## free-standing Hf<sub>0.5</sub>Zr<sub>0.5</sub>O<sub>2</sub> slab (parent phase: polar orthorhombic Pca21, orientation: (001), cation layers: 6), polar axis c, Hf and Zr in alternate planes, at +1.5% biaxial strain, bare, faces named by its polarization as cut
r2SCAN+rVV10 results
remark: this method missed its lab check; the film left that phase as it relaxed, and what it became depends on the search
(d_1,2 − d<sub>bulk</sub>)/d<sub>bulk</sub> for cation planes numbered from the +P face: 4.6 %
(d_2,3 − d<sub>bulk</sub>)/d<sub>bulk</sub> for cation planes numbered from the +P face: 3.4 %
(d_3,4 − d<sub>bulk</sub>)/d<sub>bulk</sub> for cation planes numbered from the +P face: 3.7 %
(d_4,5 − d<sub>bulk</sub>)/d<sub>bulk</sub> for cation planes numbered from the +P face: 3.4 %
(d_5,6 − d<sub>bulk</sub>)/d<sub>bulk</sub> for cation planes numbered from the +P face: 4.6 %